DFT results

TASK gives the point defect Nᵢ[0] in AlB₂N₃ (Pm, no. 6) (48-atom cell) a total spin magnetic moment of the cell of 1 μ_B and a largest local spin magnetic moment μ_spin of 0.531 μ_B. r2SCAN0 predicts that the point defect V_Br[0] (site 2 of 2) in NiSc₇Br₁₂ (R3̄, no. 148) (40-atom cell) has a total spin magnetic moment of the cell of 3 μ_B and a largest local spin magnetic moment μ_spin of 0.778 μ_B. PBEsol predicts that the point defect Ti_Mn in NiMnF₆ (R3̄, no. 148) (1 in 4) has a total spin magnetic moment of the cell of 17 μ_B and a largest local spin magnetic moment μ_spin of 2.592 μ_B. PBEsol gives the point defect Li_Nb (3-fold site) in hexagonal perovskite Nb₄Ba₅O₁₅ (1 in 4) a total spin magnetic moment of the cell of 2 μ_B and a largest local spin magnetic moment μ_spin of 0.579 μ_B. HSE06 gives the point defect Bi_Se (site 1 of 2) in Pb₈S₅Se₃ (P1̄, no. 2) (1 in 6) (remark: doubtful) a total spin magnetic moment of the cell of 0.000 μ_B and a largest local spin magnetic moment μ_spin of 0.000 μ_B. optB88-vdW predicts that a vanadium-for-molybdenum substitution (next to 3 S and 3 Se) in Mo₂W₂S₅Se₃ (Cm, no. 8) (1 in 4) (remark: doubtful) has a total spin magnetic moment of the cell of 0.003 μ_B and a largest local spin magnetic moment μ_spin of 0.001 μ_B. HSEsol predicts that the point defect Ge_Al in full-Heusler AlFeCo₂ (1 in 8) has a total spin magnetic moment of the cell of 41.01 μ_B and a largest local spin magnetic moment μ_spin of 3.178 μ_B. LDA predicts that the point defect P_S (1-fold site) in Bi₂OS₂ (P4/nmm, no. 129) (25% P) (remark: doubtful: the moment doesn't fit the electron count, so bands are partly filled on this k-mesh) has a total spin magnetic moment of the cell of 0.567 μ_B and a largest local spin magnetic moment μ_spin of 0.236 μ_B.